Simulation summary

HSE06 on r2SCAN geometries predicts that an O atom (bonded to 1 In and 3 Zn; 2.99 Å from the defect) at an O vacancy (charge 0; the missing O was bonded to 1 In and 3 Zn; nearest metals Zn at 1.3 Å, Zn at 1.5 Å, Zn at 2.1 Å, In at 2.6 Å and In at 3.4 Å) in amorphous In-Zn mixed oxide with a molar In-to-Zn ratio of 1:5 (remark: such values missed their lab check; a learned potential made the glass; includes a lasting rearrangement of the glass) has an electric quadrupole coupling constant C_Q of the O-17 nucleus of 2.31 MHz.
HSE06-D3(BJ)//r2SCAN+rVV10 with a ωB97M-V cluster correction predicts that the reaction O-Ta(NMe2)4* + N2H4 → O-Ta(NMe2)3(NHNH2)* + HNMe2 (co-reactant's ligand exchange; following O-H* + Ta(NMe2)5 → O-Ta(NMe2)4* + HNMe2; the grafted Ta is bonded to one O of the surface) on SiO2(101) (α-cristobalite, 4.9 single silanols/nm²) (1.63 nm² surface cell) (remark: r2SCAN+rVV10 missed its lab check on barriers; a barrierless path may exist; a higher saddle may lie on the way; the saddle covers only a later part of the step; the saddle covers only part of the step) has an E(TS) − E(adsorbed products) of 0.16 eV.